Calculated properties

compound  case  theory  remark  ¹⁷O NMR quadrupolar coupling parameter C_Q [MHz]
low-density a-InGaZnO<sub>4</sub> (ρ = 5.24 g/cm³)  O atom (bonded to 2 In and 2 Zn; 3.77 Å from the defect) at interstitial H (charge -1; as H on metal; nearest metals Ga at 1.6 Å, Zn at 1.8 Å, Ga at 3.0 Å, Zn at 3.2 Å and Ga at 3.3 Å)  LAK on r2SCAN geometries  such values missed their lab check; a learned potential made the glass; usually not the lowest form at this charge  1.95